Simulation summary

crystal	case	method	work function Φ at 4.5 nm⁻² [eV]	average Bader charge per adsorbate at a coverage of 4.5 nm⁻² [e]
adlayer of MoCp on Mo(111)	surface cell area 1.55 nm²	rev-vdW-DF2	3.86	-0.28